Computed values

1. Mn3CuAl4 (No. 47), (001) plane strained biaxially by -1.2%: DFT-r2SCAN total magnetic moment per atom 0.9 μ_B/atom
2. K2NiF4-type Sr2VO4, -1.5% biaxial strain in (100), no Poisson relaxation: OFR2 total magnetic moment per atom 0.1 μ_B/atom
3. Ti4CoSe8 (No. 12): DFT (LDA) total magnetic moment per atom 0.1 μ_B/atom
4. PuGe (No. 62), (100) plane strained biaxially by +0.5%: DFT-PBEsol total magnetic moment per atom 2.9 μ_B/atom
5. Fe5Ge2 (No. 72), (001) plane strained biaxially by -1%: DFT-HSE06 total magnetic moment per atom 1.9 μ_B/atom
6. Nb2Co (No. 164), fixed Nb2Ru cell: vdW-DF-C09 total magnetic moment per atom 0.4 μ_B/atom
7. Fe3Ni (No. 10): DFT-r2SCAN total magnetic moment per atom 2.2 μ_B/atom
8. Ag6Co (No. 148): PBEsol+SOC total magnetic moment per atom 0.2 μ_B/atom
9. Cr2TiW2N5 (P3m1), +1% biaxial strain in the (0001) plane: DFT-r2SCAN total magnetic moment per atom 0.3 μ_B/atom
10. VPdAu6 (No. 12): DFT-PBEsol total magnetic moment per atom 0.3 μ_B/atom
11. FeCo3Zn4 (P4/mmm), -1.5% biaxial strain in the (001) plane: DFT-r2SCAN total magnetic moment per atom 0.8 μ_B/atom
12. MnFe (No. 221): PBEsol+SOC total magnetic moment per atom 1.5 μ_B/atom
13. Cs3TiF6 (No. 139): SCAN total magnetic moment per atom 0.1 μ_B/atom
14. SrFeAl2 (No. 63): DFT-r2SCAN (remark: not the ground state) total magnetic moment per atom 0.6 μ_B/atom
15. Pu2InGe (No. 123): DFT-r2SCAN (remark: not the ground state) total magnetic moment per atom 0.0 μ_B/atom
16. NpSbSe (P4/nmm): DFT-r2SCAN total magnetic moment per atom 1.3 μ_B/atom
17. Ag2Li2MoO4 (No. 12), fixed Na2Li2MoO4 cell: DFT-r2SCAN total magnetic moment per atom 0.1 μ_B/atom
18. Ca2Co3Ag (No. 166): DFT-PBEsol total magnetic moment per atom 0.6 μ_B/atom
19. ZrCo5NiGe6 (No. 35), +2% biaxial strain in (010), no Poisson relaxation: DFT-r2SCAN total magnetic moment per atom 0.5 μ_B/atom
20. CuCoP2O7 (No. 5), under an applied pressure of 4 GPa: r²SCAN0 (remark: doubtful) total magnetic moment per atom 0.4 μ_B/atom
21. Hf2MnCo3 (No. 194): DFT-PBEsol (remark: not the ground state) total magnetic moment per atom 0.1 μ_B/atom
22. VMnCo4Ga2 (No. 166): DFT-PBEsol total magnetic moment per atom 0.7 μ_B/atom
23. TiMoWO9 (No. 99): r²SCAN+rVV10 total magnetic moment per atom 0.2 μ_B/atom
24. BaYCo2O5 (No. 123), FM: PBEsol+SOC total magnetic moment per atom 0.5 μ_B/atom
25. ScVTa2O8 (P2): DFT-r2SCAN total magnetic moment per atom 0.2 μ_B/atom
26. Fe10AlGa5 (Immm): DFT-r2SCAN (remark: doubtful: it relaxed to a cell whose proportions differ from the given one's by over 8%) total magnetic moment per atom 1.6 μ_B/atom
27. HoFe3Au2 (No. 191), fixed HoFe3Cu2 cell: PBEsol+SOC total magnetic moment per atom 1.6 μ_B/atom
28. FeRhPtAu5 (No. 25): DFT-r2SCAN total magnetic moment per atom 0.6 μ_B/atom
29. NiCo2Ir2ZnGa2 (No. 99): DFT-r2SCAN total magnetic moment per atom 0.4 μ_B/atom
30. MgMn2GeO6 (No. 146): DFT-HSE06 total magnetic moment per atom 0.2 μ_B/atom
31. Ni4Cu3 (No. 139), (001) plane strained biaxially by +0.75%: DFT-PBEsol total magnetic moment per atom 0.2 μ_B/atom
32. CaFeTeO6 (No. 149), uud spin arrangement: DFT-HSE06 total magnetic moment per atom 0.1 μ_B/atom